Relaxed structures from a DFT study of the reaction O-H* + TiI4 → O-TiI3* + HI (first ligand exchange) on hydroxylated α-Al2O3(0001), with 15.3 bridging OH per nm²

They can include metastable forms, forms that only their symmetry keeps from distorting, and reference structures, such as a clean host or a free molecule. Many lattices were held, and may come from another functional. Learned potentials proposed many of the starting structures, and made any amorphous part.

A slab (49 Al, 21 H, 4 I, 84 O and 1 Ti atoms), relaxed in r2SCAN+rVV10 with the first 35 atoms held:
159
Lattice="12.5758 0 0 -6.2879 10.891 0 0 0 25" pbc="T T F"
Al 0.001 0 6
Al 8.085 1.556 6
Al 3.594 3.112 6
Al -0.897 4.668 6
Al 7.187 6.224 6
Al 2.696 7.78 6
Al -1.796 9.335 6
O 11.002 0.59 6.137
O 1.299 1.069 6.137
O 3.871 1.453 6.137
O 6.511 2.146 6.137
O 9.383 2.625 6.137
O -0.621 3.009 6.137
O 2.019 3.702 6.137
O 4.892 4.181 6.137
O 7.464 4.565 6.137
O -2.472 5.258 6.137
O 0.401 5.737 6.137
O 2.972 6.121 6.137
O 5.612 6.814 6.137
O -4.091 7.293 6.137
O -1.519 7.677 6.137
O 1.121 8.369 6.137
O 3.994 8.848 6.137
O 6.565 9.233 6.137
O -3.37 9.925 6.137
O -0.498 10.404 6.137
O 2.074 10.788 6.137
Al 5.39 1.038 7.002
Al 0.899 2.594 7.002
Al 8.984 4.149 7.002
Al 4.492 5.705 7.002
Al 0.001 7.261 7.002
Al -4.49 8.817 7.002
Al 3.594 10.373 7.002
Al 2.696 0.519 7.279
Al 10.78 2.075 7.279
Al 6.289 3.631 7.278
Al 1.797 5.187 7.278
Al -2.694 6.743 7.279
Al 5.391 8.299 7.279
Al 0.899 9.854 7.279
O 4.277 0.066 8.278
O 6.788 0.559 8.276
O 9.599 0.932 8.278
O -0.215 1.622 8.279
O 2.296 2.116 8.276
O 5.107 2.488 8.276
O 7.869 3.178 8.279
O 10.381 3.671 8.276
O 0.615 4.044 8.277
O 3.377 4.734 8.278
O 5.889 5.227 8.275
O 8.7 5.599 8.277
O -1.114 6.29 8.278
O 1.398 6.783 8.276
O 4.208 7.155 8.277
O 6.971 7.846 8.278
O -3.093 8.338 8.276
O -0.282 8.711 8.277
O 2.479 9.402 8.278
O 4.991 9.895 8.277
O -4.774 10.267 8.277
Al 3.595 3.11 9.147
Al -0.897 4.667 9.148
Al 7.187 6.222 9.149
Al 2.696 7.779 9.149
Al -1.795 9.334 9.149
Al 8.086 1.555 9.15
Al -6.286 10.889 9.15
Al 5.389 1.038 9.606
Al 0.895 2.594 9.606
Al 8.98 4.151 9.607
Al 4.489 5.706 9.606
Al -0.002 7.262 9.606
Al -4.494 8.816 9.607
Al 3.591 10.374 9.608
O 8.36 0.122 10.461
O 11.187 0.479 10.466
O 1.111 0.964 10.462
O 3.867 1.677 10.453
O 6.697 2.033 10.464
O 9.196 2.52 10.462
O -0.623 3.233 10.46
O 2.203 3.589 10.464
O 4.702 4.075 10.459
O 7.46 4.789 10.459
O -2.288 5.146 10.463
O 0.212 5.631 10.458
O 2.969 6.345 10.457
O 5.798 6.703 10.46
O 8.298 7.186 10.462
O -1.522 7.901 10.459
O 1.306 8.259 10.463
O 3.806 8.743 10.462
O 6.563 9.457 10.459
O -3.185 9.812 10.462
O -0.684 10.299 10.462
Al 2.697 0.516 11.377
Al 10.78 2.074 11.384
Al 6.287 3.629 11.382
Al 1.797 5.185 11.38
Al -2.694 6.741 11.385
Al 5.391 8.297 11.38
Al 0.899 9.853 11.384
Al 12.555 0.02 11.72
Al 8.062 1.578 11.719
Al 3.571 3.132 11.713
Al -0.921 4.69 11.713
Al 7.163 6.243 11.717
Al 2.673 7.798 11.716
Al -1.818 9.355 11.717
O 5.113 2.65 12.549
O 6.941 0.442 12.608
H 4.822 0.603 12.644
O 9.605 1.102 12.563
O -0.421 1.543 12.628
O 2.452 1.994 12.6
H 0.333 2.161 12.64
O 7.658 3.099 12.626
O -2.043 3.555 12.604
H 8.409 3.719 12.648
O 0.619 4.215 12.561
O 3.169 4.65 12.628
O 6.031 5.112 12.594
H 3.925 5.266 12.642
O 8.704 5.766 12.561
O -1.322 6.209 12.623
O 1.543 6.665 12.593
H -0.567 6.824 12.647
O 4.217 7.32 12.552
O 6.761 7.764 12.623
O -2.944 8.222 12.603
H 7.515 8.38 12.647
O -0.277 8.881 12.564
O 2.272 9.318 12.628
O 5.142 9.778 12.604
H 3.029 9.931 12.647
O -4.766 10.434 12.561
O -2.22 10.877 12.621
H 7.346 0.15 13.43
H 2.867 1.697 13.416
H -1.641 3.274 13.431
H 6.393 4.834 13.44
H 1.924 6.386 13.431
H -2.553 7.937 13.434
H 5.533 9.486 13.432
H 9.772 1.364 13.469
H 5.28 2.89 13.462
H 0.776 4.501 13.462
H 8.869 6.011 13.472
H 4.397 7.543 13.466
H -0.117 9.149 13.47
H -4.589 10.688 13.467
I 1.433 2.902 15.884
I 5.562 3.64 16.118
I 2.843 6.853 16.069
Ti 3.235 4.44 16.802
I 3.115 4.371 19.339

A slab (49 Al, 21 H, 4 I, 84 O and 1 Ti atoms), relaxed in r2SCAN+rVV10 with the first 35 atoms held:
159
Lattice="12.5758 0 0 -6.2879 10.891 0 0 0 25" pbc="T T F"
Al 0.001 0 6
Al 8.085 1.556 6
Al 3.594 3.112 6
Al -0.897 4.668 6
Al 7.187 6.224 6
Al 2.696 7.78 6
Al -1.796 9.335 6
O 11.002 0.59 6.137
O 1.299 1.069 6.137
O 3.871 1.453 6.137
O 6.511 2.146 6.137
O 9.383 2.625 6.137
O -0.621 3.009 6.137
O 2.019 3.702 6.137
O 4.892 4.181 6.137
O 7.464 4.565 6.137
O -2.472 5.258 6.137
O 0.401 5.737 6.137
O 2.972 6.121 6.137
O 5.612 6.814 6.137
O -4.091 7.293 6.137
O -1.519 7.677 6.137
O 1.121 8.369 6.137
O 3.994 8.848 6.137
O 6.565 9.233 6.137
O -3.37 9.925 6.137
O -0.498 10.404 6.137
O 2.074 10.788 6.137
Al 5.39 1.038 7.002
Al 0.899 2.594 7.002
Al 8.984 4.149 7.002
Al 4.492 5.705 7.002
Al 0.001 7.261 7.002
Al -4.49 8.817 7.002
Al 3.594 10.373 7.002
Al 2.695 0.518 7.283
Al 10.779 2.072 7.278
Al 6.291 3.63 7.28
Al 1.799 5.187 7.277
Al -2.697 6.743 7.275
Al 5.391 8.298 7.28
Al 0.9 9.856 7.275
O 4.276 0.072 8.281
O 6.788 0.556 8.273
O 9.601 0.928 8.275
O -0.213 1.624 8.279
O 2.295 2.128 8.296
O 5.112 2.496 8.289
O 7.872 3.174 8.277
O 10.379 3.667 8.271
O 0.623 4.047 8.291
O 3.382 4.725 8.289
O 5.886 5.217 8.287
O 8.698 5.596 8.276
O -1.124 6.294 8.265
O 1.396 6.783 8.27
O 4.209 7.15 8.274
O 6.972 7.844 8.277
O -3.094 8.34 8.275
O -0.287 8.715 8.276
O 2.478 9.4 8.274
O 4.993 9.892 8.275
O -4.773 10.269 8.276
Al 8.09 1.547 9.149
Al -0.917 4.668 9.137
Al 2.697 7.781 9.141
Al 3.606 3.109 9.168
Al 7.191 6.221 9.155
Al -1.805 9.341 9.153
Al -6.284 10.889 9.152
Al 5.398 1.032 9.614
Al 0.898 2.589 9.617
Al 8.973 4.139 9.61
Al 4.502 5.705 9.614
Al -0.022 7.292 9.584
Al -4.492 8.811 9.61
Al 3.598 10.365 9.609
O 6.712 2.027 10.449
O 0.158 5.652 10.408
O 2.965 6.313 10.437
O 3.813 8.725 10.445
O 8.367 0.107 10.458
O 11.193 0.47 10.46
O 1.118 0.963 10.462
O 3.866 1.681 10.455
O 9.209 2.508 10.457
O -0.621 3.237 10.453
O 2.24 3.63 10.531
O 4.679 4.1 10.548
O 7.459 4.781 10.46
O -2.299 5.135 10.464
O 5.811 6.697 10.454
O 8.302 7.179 10.461
O -1.528 7.901 10.456
O 1.312 8.235 10.458
O 6.57 9.456 10.458
O -3.183 9.81 10.46
O -0.676 10.29 10.464
Al 1.686 5.238 11.227
Al 2.701 0.501 11.393
Al 10.787 2.061 11.387
Al 6.318 3.615 11.4
Al -2.699 6.735 11.391
Al 5.409 8.292 11.389
Al 0.915 9.832 11.393
Al 12.558 0.009 11.724
Al 8.077 1.555 11.716
Al -0.938 4.674 11.717
Al 7.162 6.232 11.728
Al 2.715 7.776 11.712
Al -1.807 9.345 11.722
Al 3.62 3.083 11.77
O 5.173 2.59 12.511
O 0.671 4.24 12.479
O 1.652 6.558 12.538
O 4.259 7.299 12.505
O 6.954 0.42 12.601
H 4.819 0.595 12.649
O 9.617 1.088 12.561
O -0.418 1.537 12.609
O 2.446 1.996 12.567
H 0.341 2.145 12.633
O 7.689 3.082 12.601
O -2.024 3.542 12.619
H 8.442 3.696 12.647
O 6.046 5.091 12.619
O 8.709 5.758 12.562
O -1.315 6.2 12.609
H -0.585 6.842 12.637
O 6.777 7.761 12.616
O -2.94 8.217 12.599
H 7.539 8.366 12.645
O -0.264 8.847 12.562
O 2.279 9.281 12.614
O 5.138 9.771 12.593
O -4.763 10.438 12.565
O -2.216 10.863 12.614
H 3.037 9.891 12.666
H 4.239 5.003 13.235
H 5.393 2.709 13.446
H 0.813 4.414 13.414
H 1.912 6.363 13.446
H 4.384 7.443 13.447
H 5.471 9.482 13.447
H 7.316 0.169 13.456
H 9.78 1.336 13.472
H 2.636 1.779 13.484
H -1.638 3.264 13.456
O 3.486 4.419 13.51
H 6.417 4.797 13.462
H 8.863 5.976 13.483
H -2.587 7.949 13.451
H -0.093 9.097 13.472
H -4.589 10.644 13.485
Ti 3.407 4.404 15.536
I 1.25 2.874 15.563
I 5.889 3.452 15.722
I 3.059 7.024 15.689
I 3.36 4.34 18.221

A slab (49 Al, 21 H, 4 I, 84 O and 1 Ti atoms), relaxed in r2SCAN+rVV10 with the first 35 atoms held:
159
Lattice="12.5758 0 0 -6.2879 10.891 0 0 0 25" pbc="T T F"
Al 0.001 0 6
Al 8.085 1.556 6
Al 3.594 3.112 6
Al -0.897 4.668 6
Al 7.187 6.224 6
Al 2.696 7.78 6
Al -1.796 9.335 6
O 11.002 0.59 6.137
O 1.299 1.069 6.137
O 3.871 1.453 6.137
O 6.511 2.146 6.137
O 9.383 2.625 6.137
O -0.621 3.009 6.137
O 2.019 3.702 6.137
O 4.892 4.181 6.137
O 7.464 4.565 6.137
O -2.472 5.258 6.137
O 0.401 5.737 6.137
O 2.972 6.121 6.137
O 5.612 6.814 6.137
O -4.091 7.293 6.137
O -1.519 7.677 6.137
O 1.121 8.369 6.137
O 3.994 8.848 6.137
O 6.565 9.233 6.137
O -3.37 9.925 6.137
O -0.498 10.404 6.137
O 2.074 10.788 6.137
Al 5.39 1.038 7.002
Al 0.899 2.594 7.002
Al 8.984 4.149 7.002
Al 4.492 5.705 7.002
Al 0.001 7.261 7.002
Al -4.49 8.817 7.002
Al 3.594 10.373 7.002
Al 2.697 0.518 7.278
Al 10.778 2.076 7.28
Al 6.291 3.63 7.279
Al 1.795 5.186 7.276
Al -2.694 6.742 7.277
Al 5.392 8.299 7.277
Al 0.896 9.857 7.28
O 4.279 0.07 8.277
O 6.789 0.56 8.274
O 9.6 0.93 8.278
O -0.214 1.621 8.277
O 2.295 2.118 8.279
O 5.106 2.491 8.277
O 7.869 3.178 8.278
O 10.379 3.669 8.27
O 0.617 4.044 8.28
O 3.373 4.739 8.287
O 5.883 5.229 8.277
O 8.701 5.598 8.27
O -1.113 6.29 8.271
O 1.401 6.779 8.279
O 4.199 7.155 8.284
O 6.968 7.845 8.273
O -3.091 8.34 8.271
O -0.28 8.711 8.278
O 2.484 9.401 8.29
O 4.99 9.89 8.284
O -4.771 10.27 8.267
Al 0.011 0.003 9.145
Al 3.599 3.105 9.147
Al -0.908 4.666 9.143
Al 7.195 6.221 9.144
Al 2.685 7.779 9.142
Al 8.085 1.557 9.157
Al -1.794 9.339 9.162
Al 5.389 1.033 9.612
Al 0.89 2.589 9.609
Al 8.979 4.151 9.615
Al 4.488 5.701 9.598
Al -0.021 7.273 9.606
Al -4.464 8.813 9.598
Al 3.59 10.383 9.613
O -0.633 3.228 10.444
O 7.446 4.789 10.446
O 0.212 5.641 10.446
O 8.286 7.177 10.444
O 6.59 9.474 10.43
O -3.177 9.819 10.446
O 8.359 0.128 10.457
O 11.191 0.469 10.469
O 1.115 0.967 10.468
O 3.863 1.676 10.461
O 6.69 2.037 10.461
O 9.199 2.519 10.464
O 2.218 3.595 10.467
O 4.683 4.075 10.47
O -2.283 5.15 10.456
O 2.974 6.349 10.508
O 5.77 6.712 10.454
O -1.53 7.897 10.451
O 1.309 8.254 10.465
O 3.83 8.72 10.492
O -0.683 10.295 10.459
Al 1.772 5.177 11.316
Al 5.468 8.329 11.287
Al 2.701 0.498 11.397
Al 10.779 2.07 11.406
Al 6.286 3.621 11.394
Al -2.697 6.739 11.418
Al 0.885 9.881 11.401
Al 12.557 0.026 11.725
Al 8.065 1.595 11.733
Al 3.565 3.095 11.718
Al -0.92 4.666 11.707
Al 7.175 6.227 11.711
Al 2.664 7.833 11.704
Al -1.814 9.323 11.741
O 0.668 4.206 12.472
H 4.178 5.121 12.482
O 5.961 5.135 12.51
O 6.921 0.471 12.59
O 9.602 1.094 12.568
O -0.433 1.527 12.626
O 2.438 2.01 12.615
O 5.093 2.684 12.577
O 7.644 3.117 12.608
O -2.036 3.551 12.596
O 8.689 5.771 12.572
O -1.245 6.21 12.573
O 6.703 7.74 12.579
O -2.973 8.216 12.552
O -0.252 8.889 12.561
O 2.268 9.35 12.573
O 5.144 9.72 12.579
H 2.996 9.992 12.643
O -4.774 10.429 12.555
O -2.227 10.863 12.612
H 4.819 0.579 12.665
H 0.326 2.133 12.676
H 8.364 3.768 12.681
O 3.261 4.762 12.653
O 1.576 6.647 12.692
H 7.466 8.341 12.675
H 0.623 6.884 12.791
O 4.002 7.268 12.888
H 0.767 4.329 13.428
H 5.56 9.482 13.416
H 7.214 0.211 13.468
H 9.773 1.311 13.486
H 2.779 1.74 13.474
H 5.262 2.91 13.498
H -1.767 3.347 13.496
H 6.123 4.979 13.452
H 8.826 6.004 13.511
H -1.524 6.235 13.513
H -2.841 8.02 13.506
H 4.265 7.989 13.478
H -0.164 9.048 13.505
H -4.553 10.539 13.482
Ti 2.876 6.099 14.278
I 4.834 4.874 15.636
I -2.627 6.912 15.645
I 0.937 5.015 15.673
I 2.897 8.293 15.761

A slab (49 Al, 21 H, 4 I, 84 O and 1 Ti atoms), relaxed in r2SCAN+rVV10 with the first 35 atoms held:
159
Lattice="12.5758 0 0 -6.2879 10.891 0 0 0 25" pbc="T T F"
Al 0.001 0 6
Al 8.085 1.556 6
Al 3.594 3.112 6
Al -0.897 4.668 6
Al 7.187 6.224 6
Al 2.696 7.78 6
Al -1.796 9.335 6
O 11.002 0.59 6.137
O 1.299 1.069 6.137
O 3.871 1.453 6.137
O 6.511 2.146 6.137
O 9.383 2.625 6.137
O -0.621 3.009 6.137
O 2.019 3.702 6.137
O 4.892 4.181 6.137
O 7.464 4.565 6.137
O -2.472 5.258 6.137
O 0.401 5.737 6.137
O 2.972 6.121 6.137
O 5.612 6.814 6.137
O -4.091 7.293 6.137
O -1.519 7.677 6.137
O 1.121 8.369 6.137
O 3.994 8.848 6.137
O 6.565 9.233 6.137
O -3.37 9.925 6.137
O -0.498 10.404 6.137
O 2.074 10.788 6.137
Al 5.39 1.038 7.002
Al 0.899 2.594 7.002
Al 8.984 4.149 7.002
Al 4.492 5.705 7.002
Al 0.001 7.261 7.002
Al -4.49 8.817 7.002
Al 3.594 10.373 7.002
Al 2.696 0.518 7.278
Al 10.778 2.075 7.28
Al 6.291 3.629 7.279
Al 1.795 5.187 7.276
Al -2.694 6.742 7.277
Al 5.392 8.299 7.278
Al 0.897 9.856 7.28
O 4.277 0.067 8.277
O 6.788 0.559 8.274
O 9.598 0.93 8.276
O -0.214 1.623 8.276
O 2.296 2.118 8.278
O 5.106 2.489 8.275
O 7.868 3.178 8.279
O 10.378 3.67 8.27
O 0.617 4.046 8.279
O 3.375 4.739 8.285
O 5.886 5.229 8.278
O 8.7 5.599 8.273
O -1.113 6.29 8.273
O 1.402 6.78 8.277
O 4.203 7.155 8.282
O 6.969 7.845 8.277
O -3.093 8.338 8.273
O -0.28 8.71 8.278
O 2.483 9.4 8.288
O 4.99 9.891 8.282
O -4.773 10.269 8.271
Al 0.006 0.004 9.145
Al 3.598 3.108 9.145
Al -0.905 4.664 9.145
Al 7.193 6.221 9.147
Al 2.69 7.777 9.145
Al 8.085 1.555 9.156
Al -1.796 9.336 9.155
Al 5.388 1.032 9.61
Al 0.893 2.595 9.609
Al 8.978 4.148 9.614
Al 4.492 5.699 9.6
Al -0.015 7.269 9.604
Al -4.477 8.814 9.601
Al 3.59 10.38 9.614
O -0.629 3.235 10.445
O 6.58 9.47 10.44
O 8.356 0.123 10.455
O 11.189 0.476 10.464
O 1.114 0.968 10.464
O 3.861 1.67 10.458
O 6.691 2.031 10.461
O 9.197 2.517 10.462
O 2.216 3.597 10.468
O 4.692 4.068 10.461
O 7.449 4.79 10.454
O -2.286 5.146 10.456
O 0.221 5.645 10.45
O 2.982 6.351 10.499
O 5.775 6.713 10.459
O 8.288 7.18 10.455
O -1.531 7.898 10.451
O 1.309 8.245 10.466
O 3.825 8.725 10.489
O -3.184 9.814 10.454
O -0.687 10.291 10.458
Al 1.785 5.189 11.339
Al 5.446 8.321 11.319
Al 2.696 0.502 11.396
Al 10.779 2.081 11.4
Al 6.288 3.614 11.399
Al -2.7 6.736 11.403
Al 0.886 9.863 11.394
Al 12.552 0.031 11.717
Al 8.062 1.578 11.731
Al 3.569 3.09 11.708
Al -0.911 4.689 11.71
Al 7.165 6.229 11.715
Al 2.664 7.821 11.711
Al -1.82 9.339 11.726
O 0.664 4.221 12.492
H 4.213 5.081 12.492
O 5.967 5.128 12.517
O -0.269 8.855 12.547
O 6.917 0.449 12.588
O 9.605 1.098 12.563
O -0.429 1.536 12.622
O 2.438 2.007 12.612
O 5.097 2.672 12.574
O 7.65 3.103 12.607
O -2.029 3.563 12.597
O 3.288 4.726 12.628
O 8.691 5.762 12.564
O -1.324 6.2 12.605
O 6.723 7.75 12.592
O -2.968 8.218 12.574
O 2.259 9.34 12.571
O 5.14 9.744 12.581
H 2.99 9.977 12.647
O -4.779 10.431 12.56
O -2.229 10.865 12.615
H 4.813 0.588 12.671
H 0.328 2.147 12.665
H 8.383 3.74 12.666
O 1.676 6.608 12.738
H -0.62 6.864 12.684
H 7.476 8.365 12.657
O 4.09 7.306 12.835
H 0.718 4.391 13.445
H 5.528 9.531 13.437
H 7.208 0.194 13.468
H 9.773 1.303 13.485
H 2.793 1.761 13.472
H 5.228 2.935 13.495
H -1.707 3.334 13.473
H 6.072 4.977 13.47
H 8.87 5.977 13.482
H -2.685 8.025 13.479
H 4.352 7.968 13.49
H -0.137 9.021 13.486
H -4.593 10.641 13.477
Ti 2.77 6.178 14.107
I 4.732 4.787 15.585
I 0.855 5.029 15.724
I 2.925 8.3 15.735
H -0.651 6.934 15.758
I -1.619 8.276 15.935

A slab (49 Al, 21 H, 4 I, 84 O and 1 Ti atoms), relaxed in r2SCAN+rVV10 with the first 35 atoms held:
159
Lattice="12.5758 0 0 -6.2879 10.891 0 0 0 25" pbc="T T F"
Al 0.001 0 6
Al 8.085 1.556 6
Al 3.594 3.112 6
Al -0.897 4.668 6
Al 7.187 6.224 6
Al 2.696 7.78 6
Al -1.796 9.335 6
O 11.002 0.59 6.137
O 1.299 1.069 6.137
O 3.871 1.453 6.137
O 6.511 2.146 6.137
O 9.383 2.625 6.137
O -0.621 3.009 6.137
O 2.019 3.702 6.137
O 4.892 4.181 6.137
O 7.464 4.565 6.137
O -2.472 5.258 6.137
O 0.401 5.737 6.137
O 2.972 6.121 6.137
O 5.612 6.814 6.137
O -4.091 7.293 6.137
O -1.519 7.677 6.137
O 1.121 8.369 6.137
O 3.994 8.848 6.137
O 6.565 9.233 6.137
O -3.37 9.925 6.137
O -0.498 10.404 6.137
O 2.074 10.789 6.137
Al 5.391 1.038 7.002
Al 0.899 2.594 7.002
Al 8.984 4.149 7.002
Al 4.492 5.705 7.002
Al 0.001 7.261 7.002
Al -4.491 8.817 7.002
Al 3.594 10.373 7.002
Al 2.695 0.517 7.282
Al 10.78 2.072 7.279
Al 6.292 3.63 7.279
Al 1.798 5.188 7.277
Al -2.697 6.743 7.275
Al 5.391 8.299 7.281
Al 0.9 9.856 7.275
O 4.277 0.071 8.278
O 6.789 0.556 8.271
O 9.602 0.929 8.274
O -0.211 1.625 8.279
O 2.296 2.128 8.293
O 5.113 2.495 8.285
O 7.872 3.175 8.277
O 10.38 3.667 8.269
O 0.624 4.046 8.29
O 3.381 4.727 8.288
O 5.885 5.218 8.286
O 8.696 5.596 8.275
O -1.123 6.293 8.264
O 1.398 6.782 8.27
O 4.207 7.15 8.276
O 6.971 7.845 8.276
O -3.095 8.339 8.273
O -0.288 8.714 8.274
O 2.48 9.401 8.271
O 4.994 9.894 8.275
O -4.773 10.27 8.275
Al 8.093 1.547 9.149
Al -0.916 4.668 9.135
Al 2.694 7.785 9.144
Al 0.005 0 9.156
Al 3.606 3.109 9.153
Al 7.19 6.223 9.153
Al -1.805 9.338 9.152
Al 5.4 1.027 9.608
Al 0.898 2.592 9.617
Al 8.974 4.139 9.609
Al 4.498 5.708 9.612
Al -0.019 7.29 9.585
Al -4.493 8.814 9.609
Al 3.601 10.368 9.611
O 3.866 1.678 10.443
O 6.713 2.023 10.444
O 0.16 5.647 10.407
O 2.965 6.313 10.449
O 1.315 8.244 10.449
O 3.815 8.728 10.446
O 8.368 0.109 10.456
O 11.196 0.476 10.462
O 1.12 0.967 10.462
O 9.208 2.509 10.458
O -0.619 3.238 10.456
O 2.238 3.632 10.529
O 4.689 4.094 10.536
O 7.455 4.782 10.463
O -2.3 5.134 10.46
O 5.808 6.698 10.456
O 8.299 7.178 10.455
O -1.529 7.899 10.454
O 6.571 9.46 10.459
O -3.183 9.811 10.457
O -0.676 10.287 10.46
Al 1.686 5.237 11.246
Al 2.699 0.503 11.396
Al 10.789 2.066 11.395
Al 6.324 3.605 11.385
Al -2.704 6.732 11.387
Al 5.41 8.303 11.394
Al 0.915 9.831 11.389
Al 12.562 0.02 11.733
Al 8.079 1.554 11.718
Al 3.625 3.067 11.733
Al -0.934 4.675 11.712
Al 7.158 6.241 11.723
Al 2.722 7.782 11.719
Al -1.81 9.343 11.718
O 5.176 2.588 12.503
O 0.668 4.244 12.511
O 1.657 6.575 12.515
O 4.264 7.32 12.509
O 6.949 0.421 12.594
H 4.825 0.587 12.649
O 9.618 1.093 12.562
O -0.414 1.547 12.617
O 2.453 2.01 12.568
O 7.681 3.087 12.599
O -2.032 3.551 12.611
H 8.439 3.696 12.648
O 6.026 5.095 12.626
O 8.695 5.756 12.56
O -1.323 6.202 12.6
H -0.616 6.87 12.623
O 6.779 7.766 12.611
O -2.948 8.216 12.589
H 7.542 8.37 12.65
O -0.267 8.841 12.56
O 2.274 9.285 12.616
O 5.14 9.783 12.593
O -4.759 10.447 12.571
O -2.215 10.862 12.607
H 0.34 2.16 12.656
H 3.031 9.895 12.675
H 4.441 5.005 12.999
O 3.574 4.518 13.275
H 5.406 2.652 13.439
H 0.732 4.535 13.432
H 7.292 0.171 13.457
H 9.787 1.311 13.479
H 2.662 1.779 13.483
H -1.668 3.289 13.462
H 6.408 4.805 13.469
H 8.856 5.97 13.48
H 1.541 6.488 13.47
H 4.41 7.423 13.456
H -2.622 7.964 13.457
H -0.103 9.089 13.472
H 5.449 9.495 13.457
H -4.585 10.666 13.488
Ti 3.447 4.515 15.133
I 0.973 5.583 15.738
I 5.861 3.459 15.812
I 2.39 2.184 15.981
I 4.442 6.865 15.957

A slab (49 Al, 21 H, 4 I, 84 O and 1 Ti atoms), relaxed in r2SCAN+rVV10 with the first 35 atoms held:
159
Lattice="12.5758 0 0 -6.2879 10.891 0 0 0 25" pbc="T T F"
Al 0.001 0 6
Al 8.085 1.556 6
Al 3.594 3.112 6
Al -0.897 4.668 6
Al 7.187 6.224 6
Al 2.696 7.78 6
Al -1.796 9.335 6
O 11.002 0.59 6.137
O 1.299 1.069 6.137
O 3.871 1.453 6.137
O 6.511 2.146 6.137
O 9.383 2.625 6.137
O -0.621 3.009 6.137
O 2.019 3.702 6.137
O 4.892 4.181 6.137
O 7.464 4.565 6.137
O -2.472 5.258 6.137
O 0.401 5.737 6.137
O 2.972 6.121 6.137
O 5.612 6.814 6.137
O -4.091 7.293 6.137
O -1.519 7.677 6.137
O 1.121 8.369 6.137
O 3.994 8.848 6.137
O 6.565 9.233 6.137
O -3.37 9.925 6.137
O -0.498 10.404 6.137
O 2.074 10.789 6.137
Al 5.391 1.038 7.002
Al 0.899 2.594 7.002
Al 8.984 4.149 7.002
Al 4.492 5.705 7.002
Al 0.001 7.261 7.002
Al -4.491 8.817 7.002
Al 3.594 10.373 7.002
Al 2.696 0.519 7.278
Al 10.78 2.075 7.279
Al 6.289 3.631 7.278
Al 1.797 5.187 7.278
Al -2.694 6.743 7.278
Al 5.39 8.298 7.279
Al 0.899 9.854 7.278
O 4.276 0.066 8.279
O 6.788 0.559 8.277
O 9.599 0.932 8.278
O -0.216 1.622 8.279
O 2.296 2.114 8.275
O 5.108 2.488 8.276
O 7.869 3.178 8.279
O 10.38 3.671 8.276
O 0.615 4.043 8.276
O 3.378 4.734 8.277
O 5.889 5.227 8.277
O 8.7 5.599 8.277
O -1.114 6.29 8.278
O 1.398 6.783 8.275
O 4.209 7.156 8.277
O 6.97 7.846 8.28
O -3.094 8.338 8.277
O -0.283 8.711 8.277
O 2.48 9.402 8.279
O 4.991 9.894 8.277
O -4.774 10.267 8.277
Al 3.594 3.11 9.147
Al -0.897 4.667 9.147
Al 2.697 7.778 9.148
Al -1.795 9.334 9.149
Al -6.287 10.89 9.149
Al 8.087 1.555 9.15
Al 7.187 6.222 9.151
Al 5.389 1.038 9.607
Al 0.895 2.594 9.606
Al 8.98 4.15 9.607
Al 4.489 5.706 9.606
Al -0.002 7.263 9.605
Al -4.494 8.817 9.607
Al 3.591 10.373 9.607
O 8.36 0.122 10.46
O 11.187 0.477 10.465
O 1.111 0.963 10.461
O 3.87 1.678 10.457
O 6.695 2.033 10.465
O 9.196 2.52 10.463
O -0.624 3.233 10.458
O 2.204 3.589 10.459
O 4.706 4.075 10.461
O 7.461 4.789 10.461
O -2.288 5.146 10.463
O 0.212 5.631 10.457
O 2.97 6.346 10.455
O 5.797 6.7 10.466
O 8.297 7.187 10.463
O -1.521 7.902 10.46
O 1.306 8.259 10.462
O 3.807 8.743 10.462
O 6.563 9.457 10.46
O -3.185 9.813 10.463
O -0.684 10.299 10.463
Al 2.697 0.517 11.38
Al 10.78 2.073 11.384
Al 6.289 3.629 11.384
Al 1.796 5.185 11.378
Al -2.694 6.742 11.381
Al 5.391 8.296 11.385
Al 0.9 9.852 11.384
Al 12.555 0.019 11.717
Al 8.063 1.576 11.718
Al 3.572 3.132 11.711
Al -0.921 4.687 11.713
Al 7.164 6.243 11.719
Al 2.674 7.8 11.714
Al -1.818 9.356 11.717
O 6.939 0.441 12.605
H 4.821 0.603 12.646
O 9.605 1.101 12.565
O -0.421 1.542 12.623
O 2.45 1.997 12.596
H 0.331 2.161 12.639
O 5.111 2.659 12.565
O 7.662 3.097 12.624
O -2.041 3.555 12.607
H 8.418 3.711 12.643
O 0.62 4.213 12.557
O 3.165 4.653 12.612
O 6.046 5.108 12.612
H 3.915 5.274 12.639
O 8.708 5.768 12.562
O -1.32 6.212 12.618
O 1.547 6.667 12.591
H -0.565 6.828 12.631
O 4.214 7.322 12.563
O 6.763 7.764 12.625
O -2.943 8.222 12.604
H 7.518 8.38 12.645
O -0.278 8.879 12.567
O 2.271 9.319 12.623
O 5.144 9.777 12.606
H 3.025 9.935 12.647
O -4.766 10.435 12.562
O -2.22 10.877 12.622
H 7.338 0.158 13.433
H 2.849 1.716 13.424
H -1.638 3.273 13.434
H 6.461 4.808 13.426
H 1.926 6.392 13.431
H -2.544 7.936 13.43
H 5.542 9.488 13.432
H 9.769 1.369 13.469
H 5.266 2.928 13.472
H 0.773 4.48 13.465
H 8.878 6.025 13.469
H 4.371 7.583 13.472
H -0.111 9.154 13.469
H -4.59 10.693 13.468
I 1.146 2.448 15.936
I 0.164 6.44 15.932
I 4.165 5.331 15.976
Ti 1.837 4.736 16.811
I 1.805 4.733 19.354
